First-principles data

According to r2SCAN ΔSCF, the complex formed by S on the N site and the B vacancy in BN (space group F-43m) (charge -2, atom: B with 3 N at 1.55 to 1.56 Å and 1 S at 1.79 Å, 1.8 Å from the defect) (remark: such values missed their lab check, which had only other elements) has a B 1s XPS chemical shift relative to the defect-free host of -1.84 eV, an initial-state component of the boron 1s XPS chemical shift, referenced to the defect-free host of -1.54 eV and a final-state relaxation contribution to the B 1s BE shift from the perfect-lattice value of -0.30 eV.